{"compound": "Au6LaY5", "space_group": "Cmmm", "method": "r²SCAN", "total DOS at the Fermi energy calculated with SOC [per eV per atom]": 0.56}
{"compound": "AlCrO6Sn", "space_group": "P42nm", "method": "r2SCAN+U", "total DOS at the Fermi energy calculated with SOC [per eV per atom]": 0.06}
{"compound": "AmBr3O", "space_group": "C2/m", "method": "r2SCAN+rVV10", "total DOS at the Fermi energy calculated with SOC [per eV per atom]": 0.60}
{"compound": "CaLaPt8B2", "space_group": "P6/mmm", "method": "r²SCAN", "total DOS at the Fermi energy calculated with SOC [per eV per atom]": 0.31, "cohesion energy calculated with SO coupling [eV/atom]": 5.78}
{"compound": "AlAu2EuSi", "space_group": "P4/nmm", "method": "r²SCAN", "total DOS at the Fermi energy calculated with SOC [per eV per atom]": 0.67}
{"compound": "AuCu6Ge2", "space_group": "P-62m", "method": "r²SCAN", "total DOS at the Fermi energy calculated with SOC [per eV per atom]": 0.27}
{"compound": "CuHf4In", "space_group": "P4/mmm", "method": "r²SCAN", "total DOS at the Fermi energy calculated with SOC [per eV per atom]": 0.67}
{"compound": "Al2MnU", "space_group": "Cmcm", "method": "r²SCAN", "total DOS at the Fermi energy calculated with SOC [per eV per atom]": 0.86}
{"compound": "Hf4CoCuP2", "space_group": "Pm", "method": "r²SCAN", "total DOS at the Fermi energy calculated with SOC [per eV per atom]": 0.48, "cohesion energy calculated with SO coupling [eV/atom]": 5.82}
{"compound": "Ba2Pt5Ga4", "space_group": "Fmmm", "method": "r²SCAN", "total DOS at the Fermi energy calculated with SOC [per eV per atom]": 0.36}
{"compound": "NiTe (nickel monotelluride)", "space_group": "R3m", "method": "r²SCAN", "total DOS at the Fermi energy calculated with SOC [per eV per atom]": 0.54}
{"compound": "AlNiPt3", "space_group": "Cmcm", "method": "r²SCAN", "total DOS at the Fermi energy calculated with SOC [per eV per atom]": 0.58, "cohesion energy calculated with SO coupling [eV/atom]": 5.29}